Calculated properties

LDA gives NiVP (space group No. 62) a formation energy from the elements of -0.89 eV per atom.
the study of adsorption in HSE06+D4 (starting from r2SCAN's structures) predicts that the GaInSeS2(010) surface (space group No. 36) has a HSE06-D4 adsorption energy of CO of -0.05 eV.